Simulation summary

| Crystal | Space group | System | Functional | N↑ − N↓ summed over all Hf atoms [electrons] | N↑ − N↓ summed over all Lu atoms [electrons] | N↑ − N↓ summed over all O atoms [electrons] | N↑ − N↓ summed over all Zr atoms [electrons] |
|---|---|---|---|---|---|---|---|
| monoclinic HfO2 | P21/c | Lu on Hf's site next to Zr on Hf's site, charge 0, spin 1/2, about C1 symmetry | r2SCAN on HSE06 geometries | -0.04 | 0.01 | 1.03 | 0.00 |